Computed values

AuMgPdPt (Pmmm, #47), neutral Pd antisite on the Pt site (Pd_Pt), relative to the pure elements, supercell of 32 atoms
functional: r²SCAN+SOC
ΔEf: 0.0 eV

BiLuNY (P4/nmm, #129)
functional: MACE-MPA-0 (machine-learned potential)
alloy formation enthalpy from the P4/nmm parent compounds Y₂NBi and Lu₂NBi: 35.20 meV/atom

AlGa₇N₅P₃ (P3m1, #156), O dopant on a N site (O_N) (site 5 of 5), on 1 of 15 sublattice sites
functional: r²SCAN+D3(BJ)
substitution energy: -1.2 eV

Sr2IrBiO6 (P-1)
functional: MACE-MPA-0 (machine-learned potential)
remark: not the ground state; doubtful
Hill shear modulus: 31.60 GPa
E_Hill: 86.93 GPa
highest Γ-point phonon frequency of the simulation cell: 567.8 cm^-1
Poisson's ratio (Hill): 0.376
longitudinal wave velocity of the polycrystalline aggregate: 4.572 km/s
polycrystalline transverse sound velocity: 2.040 km/s

Al₃IrTa₂ (P6₃/mmc, #194), neutral Ir antisite on the Al site (Ir_Al), cell size N_atoms = 36
functional: rev-vdW-DF2
density of states N(E) averaged over approximately EF ± 0.4 eV: 0.561 states/eV per atom

S₄Se₂TaW₂ (Cm, #8)
functional: HSE06+D3(BJ)
density of states N(E) averaged over approximately EF ± 0.4 eV: 0.217 states/eV per atom

InAlN2 (Pna21), (100) surface, 8.6 Å film
functional: LDA
E_vac − E_CBM: 4.6 eV

AgBaSbSr (F4̄3m, #216)
functional: revPBE0
median optical transition energy: 1.692 eV

BaSn₅Te₆ (C2/m, #12)
functional: PBEsol
Hill shear modulus: 21.93 GPa
E_Hill: 56.15 GPa
Poisson's ratio (Hill): 0.280
longitudinal wave velocity of the polycrystalline aggregate: 3.385 km/s
polycrystalline transverse sound velocity: 1.871 km/s

Ba₄Ca₄CdZn₃ (Cm, #8)
functional: vdW-DF-C09
density of states N(E) averaged over approximately EF ± 0.4 eV: 0.921 states/eV per atom

Li2CuRhO4 (P2/m), Al substituting for Cu, 1 in 4
functional: r2SCAN
a: 5.251 Å
unit-cell edge length b: 2.844 Å
c-axis lattice parameter: 5.337 Å
mean dopant–neighbour distance over the 4 closest atoms: 1.912 Å
relative variation of the volume per atom: -2.333 %

4Hb-Se₂Ta (P6₃/mmc, #194), Ni dopant on a Ta site (Ni_Ta) (site 2 of 2), on 1 of 12 sublattice sites
functional: HISS
maximum site-projected spin moment: 1.320 μB

F₃O₄PSn₃ (P1, #1), N dopant on an O site (N_O) (1-fold site), on 1 of 12 sublattice sites
functional: SCAN+rVV10
total spin moment ms of the cell: 1 μB
maximum site-projected spin moment: 0.351 μB

BrCl₅MnTl₂ (I4mm, #107)
functional: PBEsol
average electron effective mass: 0.66 m0

CoTi₂Zn (P4/mmm, #123), Au dopant on a Zn site (Au_Zn), on 1 of 8 sublattice sites
functional: r2SCAN
remark: doubtful: the cells may be in different spin or electronic states, so their differences needn't come from the stated change
substitution energy: -2.7 eV

Al₂CdTe₄ (P4̄2m, #111), neutral Al antisite on the Cd site (Al_Cd), relative to the pure elements, supercell of 28 atoms
functional: r²SCAN+D3(BJ)-ATM
remark: doubtful
ΔEf: 1.1 eV

AgMg₂Ni (P4/mmm, #123)
functional: PBEsol+DMFT
max. long-lived d moment (PM state): 0.086 μB
largest instantaneous d-shell magnetic moment: 0.862 μB
quasiparticle mass renormalization: 1.184

S₃Sn₂Te (P3m1, #156), Br dopant on a S site (Br_S) (site 3 of 6), on 1 of 18 sublattice sites
functional: r²SCAN+D3(BJ)
substitution energy: 0.1 eV

KNbO₄Rb₂ (I4̄2m, #121), Ba dopant on a K site (Ba_K), on 1 of 4 sublattice sites
functional: r²SCAN+rVV10
calculated largest spacing between adjacent energy levels near the Fermi level: 3.379 eV
calculated HOMO-LUMO gap: 0.000 eV

MgZr2Au3 (P4/mmm), (110) surface, 8.7 Å film
functional: HSE06
remark: doubtful: it includes the strain energy of another functional's geometry
specific surface energy: 1.3 J/m²

Sr4Mg3Zn2 (C2/m)
functional: PBEsol
density of states N(E) averaged over approximately EF ± 0.2 eV: 0.841 states/eV per atom
Hill shear modulus: 10.66 GPa
E_Hill: 27.42 GPa
Poisson's ratio (Hill): 0.287
longitudinal wave velocity of the polycrystalline aggregate: 3.344 km/s
polycrystalline transverse sound velocity: 1.828 km/s

AuInLu (P6̄2m, #189)
functional: HSE06
calculated electronic band gap: 0.0 eV

Rb4Hg2O (C2/m), (110) surface, 12.3 Å film
functional: LDA
remark: doubtful: it includes the strain energy of another functional's geometry
specific surface energy: 0.2 J/m²

As₄CdIn₂Si (I4̄2m, #121), neutral Cd antisite on the In site (Cd_In), relative to the pure elements, supercell of 32 atoms
functional: r2SCAN
ΔEf: 1.0 eV

MnS₄Sc₂ (C2/m, #12), Fe dopant on a Mn site (Fe_Mn), on 1 of 4 sublattice sites
functional: r2SCAN
substitution energy: 1.4 eV

LiO₆Ti₃ (R3, #146), neutral missing Ti atom (V_Ti) (site 1 of 3), relative to the pure elements, supercell of 40 atoms
functional: r2SCAN
ΔEf: 3.7 eV

BrClZr, neutral missing Zr atom (V_Zr) in a sheet, relative to the pure elements, supercell of 36 atoms
functional: PBEsol
ΔEf: 1.7 eV

CdHg₂SeTe₂ (010) surface (Cmc2₁, #36), film 11.7 angstroms in thickness
functional: PBEsol
E_vac − E_CBM: 4.5 eV

Pt₅Zn₃ (Cmmm, #65), neutral missing Zn atom (V_Zn) (next to 10 Pt and 2 Zn), cell size N_atoms = 32
functional: HSE06
density of states N(E) averaged over approximately EF ± 0.4 eV: 0.414 states/eV per atom

La₂NiO₆Zn (C2/m, #12), neutral missing O atom (V_O) (5-fold site), relative to the pure elements, supercell of 40 atoms
functional: r2SCAN
ΔEf: 2.6 eV

Ca₅Se₆Sr (C2/m, #12)
functional: PBEsol
direction-averaged hole mass mh (harmonic mean): 0.380 m0
Hill shear modulus: 33.49 GPa
E_Hill: 82.35 GPa
Poisson's ratio (Hill): 0.230
longitudinal wave velocity of the polycrystalline aggregate: 4.852 km/s

Co3N (P6322), Mn substituting for Co, 1 in 18
functional: BEEF-vdW
density of states N(E) averaged over approximately EF ± 0.4 eV: 1.199 states/eV per atom
spin polarization near the Fermi level: -45.03 %
total spin moment ms of the cell: 17.39 μB
maximum site-projected spin moment: 2.435 μB